Calculated properties

arsenic dangling bond with three Ga neighbours plus an added Cl atom, near the interface of a HfO2 on GaAs(110) stack, 1.1 Å into the GaAs from interface 2, the lower (110) face of GaAs against HfO2
functional: TASK
remark: one site in one model; one charge is only metastable; a lower structure may be missing; the passivant also bonds to other atoms; the passivant doesn't stay bonded at the defect; the defect moves or rebonds away from this site; a nearby site is lower; a lower state of another sort isn't counted; its depth differs with its charge; the same calculation in HSE06 missed its lab check
transition level above valence band of GaAs (0/-1): -0.50 eV

thermally activated ALD of Ir on iridium (111) with an Ir(hexafluoroacetylacetonato)(CO)2 half-cycle followed by the N2O half-cycle, doses: 10 Pa for 2 s then 100 Pa for 10 s, with 5 s purges, hfac: hexafluoroacetylacetonate
functional: a mean-field microkinetic model on rev-vdW-DF2 (worse than guessing on published processes)
remark: this model missed its lab check; the model has no sink for the precursor's carbon, so any that stays limits growth; the precursor may go on decomposing, so the real window may end far lower; the film may be impure
lowest temperature of the ALD window (scanned from 50 to 400 °C): 250 °C

rutile tin dioxide, Mg_i defect, charge +2, no free-carrier scattering, 1e20 defects/cm³
functional: HSE06 (partly with r2SCAN force constants) + T-matrix and Boltzmann transport
remark: the same calculation in r2SCAN missed its lab check on dopants that give free carriers; the defect's scattering is probably a little low
mean phonon-defect scattering rate (1.5 THz): 2.3 ns⁻¹
mean phonon-defect scattering rate (2 THz): 9.0 ns⁻¹
mean phonon-defect scattering rate (3 THz): 86 ns⁻¹
mean phonon-defect scattering rate (4 THz): 96 ns⁻¹
mean phonon-defect scattering rate (6 THz): 110 ns⁻¹
mean phonon-defect scattering rate (8 THz): 120 ns⁻¹

rutile titanium dioxide in P4_2/mnm, Au_Ti defect, net spin 0 μB at charge -1 and 1 μB at charge -2
functional: HSE06
remark: depends on the cell's size; a lower state was found
transition level above valence band (-1/-2): 2.31 eV
transition level below conduction band (-1/-2): 1.11 eV

molybdenum phosphide in P-6m2, interstitial C diffusion, in the fastest direction, within the (001) plane
functional: r2SCAN + harmonic transition-state theory
remark: not checked against measurements; most of the impurity would be trapped at vacancies, so a measured diffusivity would be lower
log10 of the diffusivity in m²/s (100 °C): -21.1
log10 of the diffusivity in m²/s (400 °C): -14.7
log10 of the diffusivity in m²/s (800 °C): -11.7
activation energy of diffusion (Arrhenius slope at 400 °C): 1.07 eV
log10 of the diffusion prefactor D0 in m²/s (400 °C): -6.7

α-cristobalite SiO2(101) with 4.9 single silanols per nm², surface O atom (bonded to Si, and to W of the adsorbate; 0.3 Å below the adsorbate-free surface's top heavy atom) beside the adsorbed product of the step O-WCl4* + NH3 → O-WCl3(NH2)* + HCl (earlier: WCl5 binds at O-H and loses Cl as HCl), coverage 0.61 per nm²
functional: r2SCAN+rVV10
remark: the product may have lower forms
bond length O-Si: 1.64 Å
bond length O-W (to the adsorbate): 1.88 Å

Al1 In1 P2 in P-4m2, Pb_In defect
functional: DD-RSH-CAM
distance from the Pb atom to its nearest neighbour, P (charge -1): 2.74 Å
displacement of the Pb atom from the lattice site (charge -1): 0.03 Å

the reaction SiH3CH3* → CH3* + SiH3* on Ni/Si-terminated NiSi(111) precovered with 1.9 acac per nm², 1.54 nm² cell, acac: acetylacetonate
functional: r2SCAN+rVV10//rev-vdW-DF2
remark: the same calculation in rev-vdW-DF2 missed its lab check on clean surfaces' barriers; the clean surface was searched harder than the layer; only an estimate, as no saddle converged; the clean surface's cell may differ in width; it binds differently on the clean surface
energy of the transition state less that on the clean surface, both relative to the gas: 0.19 eV

H2 on bare La2O3(0001) in its hexagonal polymorph, coverage 0.83 per nm², intact
functional: ωB97M-V//r2SCAN+rVV10
adsorption energy (negative if bound): -0.11 eV

tantalum diboride in P6/mmm, vacancy-mediated Au diffusion, on Ta's site, paired with a vacancy of Ta
functional: r²SCAN
remark: not checked against measurements; the ideal crystal is unstable in this method; activation energies built on it missed their lab check
migration barrier (within the (001) plane): 5.69 eV
upper bound on the migration barrier (in all three dimensions): 7.95 eV
top of the highest hop in which the guest moves (above the lowest guest-vacancy pair): 5.69 eV

tantalum in Im-3m, Ta-site Zn impurity at the mixed dislocation (b = 1/2⟨111⟩, character angle 71°), Burgers vector 1/2⟨111⟩, line along ⟨111⟩, glide plane (110), one defect per 8.5 Å of line
functional: RPBE on PBEsol geometries
remark: the same calculation in r2SCAN missed its lab check
binding energy to the dislocation (positive if they attract): 0.63 eV

β-Si3N4(0001) with 6.0 OH and 6.0 NH per nm², band of the rock of CH3 bonded to Si (the highest in wavenumber of 3 such; 3 modes per cell) at the reacting site after the step O-H* + SiMe3(NMe2) → O-SiMe3* + HNMe2, 1.5 nm² cell
functional: rev-vdW-DF2
remark: not checked against measurements; the product may have lower forms
infrared intensity (per cell, field normal to the surface): 60 km/mol